*CNH → *CN + *H on Al3Ti(110) (Al-terminated) was studied in r2SCAN+rVV10//rev-vdW-DF2 (remark: the same calculation in rev-vdW-DF2 missed its lab check), where its activation barrier from the adsorbed reactant equals 1.24 eV.